DFT results

Al diffusion along the (21-31) twin boundary in hcp Ru | DFT-PBEsol (remark: the same calculation in r2SCAN missed its lab check) | Em of the Al–vacancy complex on Ru sites, ∥ [-12-1-3]: 1.93 eV | migration barrier of the pair of substitutional Al and a vacancy on Ru sites (in the plane, perpendicular to [-12-1-3]): 1.93 eV | energy barrier for Al interstitial or interstitialcy migration along [-12-1-3]: 1.60 eV | migration barrier of the Al interstitial or interstitialcy (in the plane, perpendicular to [-12-1-3]): 2.07 eV